{"compound": "non-crystalline In–Ga–Zn oxide with [In]:[Ga]:[Zn] = 1:4:1", "system": "Ga atom (bonded to 5 O; 3.34 Å from the defect) at an O vacancy (charge 0; the missing O was bonded to 1 In and 2 Ga; nearest metals Ga at 1.8 Å, In at 1.8 Å, Ga at 2.6 Å, Ga at 3.3 Å and Ga at 3.3 Å)", "method": "r2SCAN", "remark": "not checked against measurements; a learned potential made the glass; with the core hole its sign may differ", "Ga 1s binding energy shift in the initial-state approximation, relative to the Ga mean in the pristine film [eV]": -0.45, "initial-state Ga 1s core-level shift (CLS) from the same atom's binding energy in the pristine structure [eV]": 0.03}
{"compound": "a-GaZnO (Ga:Zn = 5:1)", "system": "Ga atom (bonded to 4 O; 2.98 Å from the defect) at interstitial H (charge -1; as H on metal; nearest metals Ga at 1.5 Å, Zn at 2.2 Å, Ga at 2.7 Å, Ga at 3.0 Å and Ga at 3.3 Å)", "method": "r2SCAN", "remark": "not checked against measurements; a learned potential made the glass; usually not the lowest form at this charge; includes a lasting rearrangement of the glass; without the cell's charged background, about 0.2 eV higher per unit of positive charge; with the core hole its sign may differ", "Ga 1s binding energy shift in the initial-state approximation, relative to the Ga mean in the pristine film [eV]": 0.06, "initial-state Ga 1s core-level shift (CLS) from the same atom's binding energy in the pristine structure [eV]": 0.11}
{"compound": "non-crystalline In–Ga–Zn oxide with [In]:[Ga]:[Zn] = 1:2:1", "system": "Ga atom (bonded to 5 O; to 4 O without the defect; 2.26 Å from the defect) at interstitial H (charge -1; as a hydroxyl; nearest metals Ga at 2.3 Å, Ga at 2.3 Å, Zn at 2.8 Å, Zn at 3.0 Å and In at 3.0 Å)", "method": "r2SCAN", "remark": "not checked against measurements; a learned potential made the glass; metals trap two of the electrons, and in HSE06 such forms are almost never as stable as charge +1; includes a lasting rearrangement of the glass; without the cell's charged background, about 0.2 eV higher per unit of positive charge; with the core hole its sign may differ", "Ga 1s binding energy shift in the initial-state approximation, relative to the Ga mean in the pristine film [eV]": -0.42, "initial-state Ga 1s core-level shift (CLS) from the same atom's binding energy in the pristine structure [eV]": -0.34}
{"compound": "a-InGaO (In:Ga = 1:2)", "system": "Ga atom (bonded to 4 O; 3.50 Å from the defect) (the higher in shift of 2 such) at an O vacancy holding two H (charge +2; as one H on metal and a hydroxyl; the missing O was bonded to 2 In and 1 Ga; nearest metals Ga at 1.9 Å, In at 2.7 Å, Ga at 3.0 Å, Ga at 3.2 Å and In at 3.4 Å)", "method": "r2SCAN", "remark": "not checked against measurements; a learned potential made the glass; without the cell's charged background, about 0.2 eV higher per unit of positive charge; with the core hole its sign may differ", "Ga 1s binding energy shift in the initial-state approximation, relative to the Ga mean in the pristine film [eV]": 0.18, "initial-state Ga 1s core-level shift (CLS) from the same atom's binding energy in the pristine structure [eV]": -0.06}
{"compound": "amorphous In-Ga-Zn oxide (In:Ga:Zn = 2:3:1)", "system": "Ga atom (bonded to 6 O; to 4 O without the defect; 2.60 Å from the defect) at interstitial H (charge -1; as a hydroxyl; nearest metals Zn at 2.3 Å, Zn at 2.4 Å, In at 2.6 Å, Ga at 2.6 Å and Ga at 2.7 Å)", "method": "r2SCAN", "remark": "not checked against measurements; a learned potential made the glass; metals trap two of the electrons, and in HSE06 such forms are almost never as stable as charge +1; includes a lasting rearrangement of the glass; without the cell's charged background, about 0.2 eV higher per unit of positive charge; with the core hole its sign may differ", "Ga 1s binding energy shift in the initial-state approximation, relative to the Ga mean in the pristine film [eV]": 0.07, "initial-state Ga 1s core-level shift (CLS) from the same atom's binding energy in the pristine structure [eV]": 0.06}
{"compound": "non-crystalline In–Ga–Zn oxide with [In]:[Ga]:[Zn] = 1:3:6", "system": "Ga atom (bonded to 4 O; 2.46 Å from the defect) at interstitial H (charge +1; as a hydroxyl; nearest metals Zn at 2.3 Å, Ga at 2.5 Å, Ga at 2.6 Å, Zn at 2.7 Å and Ga at 3.1 Å)", "method": "r2SCAN", "remark": "not checked against measurements; a learned potential made the glass; without the cell's charged background, about 0.2 eV higher per unit of positive charge; with the core hole its sign may differ", "Ga 1s binding energy shift in the initial-state approximation, relative to the Ga mean in the pristine film [eV]": 0.63, "initial-state Ga 1s core-level shift (CLS) from the same atom's binding energy in the pristine structure [eV]": 0.61}
{"compound": "a-InGaO (In:Ga = 1:1)", "system": "Ga atom (bonded to 4 O; 3.17 Å from the defect) at an O vacancy (charge +2; the missing O was bonded to 3 In and 1 Ga; nearest metals In at 2.4 Å, In at 2.5 Å, Ga at 2.7 Å, In at 2.7 Å and Ga at 3.2 Å)", "method": "r2SCAN", "remark": "not checked against measurements; a learned potential made the glass; the structure isn't a minimum in HSE06; without the cell's charged background, about 0.2 eV higher per unit of positive charge; with the core hole its sign may differ", "Ga 1s binding energy shift in the initial-state approximation, relative to the Ga mean in the pristine film [eV]": 0.66, "initial-state Ga 1s core-level shift (CLS) from the same atom's binding energy in the pristine structure [eV]": 0.06}
{"compound": "a-GaZnO (Ga:Zn = 1:1)", "system": "Ga atom (bonded to 4 O; 3.65 Å from the defect) at an O vacancy (charge +2; the missing O was bonded to 2 Ga and 2 Zn; nearest metals Ga at 2.2 Å, Zn at 2.4 Å, Zn at 2.5 Å, Ga at 2.6 Å and Ga at 3.2 Å)", "method": "r2SCAN", "remark": "not checked against measurements; a learned potential made the glass; without the cell's charged background, about 0.2 eV higher per unit of positive charge; with the core hole its sign may differ", "Ga 1s binding energy shift in the initial-state approximation, relative to the Ga mean in the pristine film [eV]": 0.64, "initial-state Ga 1s core-level shift (CLS) from the same atom's binding energy in the pristine structure [eV]": 0.30}
{"compound": "amorphous In-Ga-Zn oxide (In:Ga:Zn = 1:1:2)", "system": "Ga atom (neighbours O at 1.87, 1.94, 1.95, 1.96 and 2.06 Å; nearest metal Ga at 2.77 Å), defect-free, quenched sample 8", "method": "r2SCAN", "remark": "not checked against measurements; a learned potential made the glass", "Ga 1s binding energy shift in the initial-state approximation, relative to the Ga mean in the pristine film [eV]": 0.04}
{"compound": "amorphous In-Ga oxide (In:Ga = 1:5)", "system": "Ga atom (bonded to 4 O; 2.88 Å from the defect) at an O vacancy holding two H (charge +2; as one H on metal and a hydroxyl; the missing O was bonded to 3 Ga; nearest metals Ga at 1.9 Å, Ga at 2.2 Å, Ga at 2.3 Å, In at 3.5 Å and Ga at 3.7 Å)", "method": "r2SCAN", "remark": "not checked against measurements; a learned potential made the glass; without the cell's charged background, about 0.2 eV higher per unit of positive charge; with the core hole its sign may differ", "Ga 1s binding energy shift in the initial-state approximation, relative to the Ga mean in the pristine film [eV]": 0.74, "initial-state Ga 1s core-level shift (CLS) from the same atom's binding energy in the pristine structure [eV]": 0.12}
{"compound": "a-InGaZnO₄ (cooling rate 3 K/ps)", "system": "Ga atom (bonded to 5 O; 3.99 Å from the defect) at an O vacancy with one H 2.3 Å away (charge -1; as H on metal; the missing O was bonded to 2 In and 1 Ga; the metals nearest to the vacant site are Ga at 1.4 Å, In at 1.8 Å, In at 2.2 Å, Ga at 3.3 Å and Zn at 3.5 Å)", "method": "r2SCAN", "remark": "not checked against measurements; a learned potential made the glass; metals trap two of the electrons, and in HSE06 such forms are almost never as stable as charge +1; without the cell's charged background, about 0.2 eV higher per unit of positive charge; with the core hole its sign may differ", "Ga 1s binding energy shift in the initial-state approximation, relative to the Ga mean in the pristine film [eV]": -0.14, "initial-state Ga 1s core-level shift (CLS) from the same atom's binding energy in the pristine structure [eV]": -0.46}
{"compound": "a-InGaO (In:Ga = 2:1)", "system": "Ga atom (bonded to 4 O; 3.10 Å from the defect) at an O vacancy with one H 4.1 Å away (charge -1; as H on metal; the missing O was bonded to 1 In and 2 Ga; the metals nearest to the vacant site are In at 1.6 Å, In at 1.6 Å, In at 2.9 Å, In at 3.2 Å and Ga at 3.5 Å)", "method": "r2SCAN", "remark": "not checked against measurements; a learned potential made the glass; metals trap two of the electrons, and in HSE06 such forms are almost never as stable as charge +1; without the cell's charged background, about 0.2 eV higher per unit of positive charge; with the core hole its sign may differ", "Ga 1s binding energy shift in the initial-state approximation, relative to the Ga mean in the pristine film [eV]": 0.08, "initial-state Ga 1s core-level shift (CLS) from the same atom's binding energy in the pristine structure [eV]": -0.29}
{"compound": "amorphous Ga2O3", "system": "Ga atom (bonded to 5 O; 3.63 Å from the defect) at an O vacancy (charge +2; the missing O was bonded to 3 Ga; nearest metals Ga at 2.1 Å, Ga at 2.2 Å, Ga at 3.0 Å, Ga at 3.1 Å and Ga at 3.3 Å)", "method": "r2SCAN", "remark": "not checked against measurements; a learned potential made the glass; without the cell's charged background, about 0.2 eV higher per unit of positive charge; with the core hole its sign may differ", "Ga 1s binding energy shift in the initial-state approximation, relative to the Ga mean in the pristine film [eV]": 0.32, "initial-state Ga 1s core-level shift (CLS) from the same atom's binding energy in the pristine structure [eV]": 0.16}
{"compound": "a-GaZnO (Ga:Zn = 2:1)", "system": "Ga atom (bonded to 4 O; 3.96 Å from the defect) at an O vacancy with one H 3.4 Å away (charge +1; as H on metal; the missing O was bonded to 2 Ga and 1 Zn; the metals nearest to the vacant site are Ga at 1.7 Å, Ga at 2.0 Å, Zn at 2.1 Å, Ga at 3.3 Å and Zn at 3.4 Å)", "method": "r2SCAN", "remark": "not checked against measurements; a learned potential made the glass; without the cell's charged background, about 0.2 eV higher per unit of positive charge; with the core hole its sign may differ", "Ga 1s binding energy shift in the initial-state approximation, relative to the Ga mean in the pristine film [eV]": 0.02, "initial-state Ga 1s core-level shift (CLS) from the same atom's binding energy in the pristine structure [eV]": 0.28}
{"compound": "amorphous Ga-Zn oxide (Ga:Zn = 1:2)", "system": "Ga atom (bonded to 4 O; 3.74 Å from the defect) at interstitial H (charge -1; as H on metal; nearest metals Zn at 1.7 Å, Ga at 1.8 Å, Ga at 2.7 Å, Zn at 2.8 Å and Zn at 3.0 Å)", "method": "r2SCAN", "remark": "not checked against measurements; a learned potential made the glass; usually not the lowest form at this charge; includes a lasting rearrangement of the glass; without the cell's charged background, about 0.2 eV higher per unit of positive charge; with the core hole its sign may differ", "Ga 1s binding energy shift in the initial-state approximation, relative to the Ga mean in the pristine film [eV]": -0.09, "initial-state Ga 1s core-level shift (CLS) from the same atom's binding energy in the pristine structure [eV]": -0.09}